| formula | space group | functional | result |
|---|---|---|---|
| Cu₁₆Ga₁₅AlTe₁₆S₁₆ | P1 | r²SCANh | computed band-gap energy (incl. SOC) 1.60 eV; mass density 5.34 g/cc; energy above the convex hull of competing phases 45 meV per atom |
| LuIn₇Se₂₀ (lutetium indium selenide) | Cm | HSE06 | computed band-gap energy (incl. SOC) 1.45 eV |